Simulation summary

tetragonal Pt2FeMo (space group P4/mmm, #123) | PBEsol | ΔE_f: -0.28 eV per atom
cubic InZr3 (space group Pm-3n, #223) | revTPSS (remark: doubtful: it includes the strain energy of another functional's geometry) | ΔE_f: -0.27 eV per atom
HgCdSSe (space group R3m) | MACE-MPA-0 (machine-learned potential) | compression modulus: 43 GPa
SrY2Se2S2 (space group P2), 2 + 2 superlattice | HSE06 | V/N: 28.7 Å³ per atom
cubic CoNb3 (space group Pm-3n, #223) | SevenNet-0 (machine-learned potential) | ΔE_f: -0.02 eV per atom
Ti4CoCuAl4 (space group P4mm), 2 + 2 superlattice | r2SCAN | V/N: 14.7 Å³ per atom
rhombohedral Au3Rb2CsAs2 (space group R-3m, #166) | PBEsol | V/N: 29.7 Å³ per atom
tetragonal Sr2CaNBi (space group P4/mmm, #123) | PBEsol | V/N: 26.2 Å³ per atom
tetragonal Ni2Co2Ir (space group P4/m, #83), superlattice with 1/1 periodicity | PBEsol | electronic density of states near the Fermi level (within about 0.4 eV): 1.450 states/eV per atom | spin polarisation near the Fermi level: -22.44 % | maximum spin magnetic moment on a single atom: 1.524 Bohr magnetons
tetragonal PbSnTe2 (space group P4/mmm, #123), superlattice with 1/1 periodicity | r2SCAN | V/N: 33.7 Å³ per atom
tetragonal PtSiGe (space group P4/mmm, #123), superlattice with 2/2 periodicity | PBEsol | theoretical band gap: 0.00 eV
hexagonal NbSe (space group P-6m2, #187) | PBEsol+DMFT | theoretical band gap: 0.00 eV
SnMgSeTe (space group P63mc) | r2SCAN | hole conductivity effective mass (directional harmonic mean): 0.466 m0
MnMoCo2Ni4 (space group P4/mmm), 1 + 1 superlattice | PBEsol+DMFT | largest screened d-shell local moment in the paramagnetic phase: 3.381 Bohr magnetons | largest instantaneous d-shell magnetic moment: 3.572 Bohr magnetons
monoclinic BiCs2SbTe4 (space group Pm, #6), superlattice with 2/2 periodicity | HSE06 | average distance between Sb and its 6 nearest neighbours: 3.100 Å | average distance between Bi and its 6 nearest neighbours: 3.158 Å
orthorhombic BiSc3Se2 (space group Immm, #71) | PBEsol | ΔE_f: -1.32 eV per atom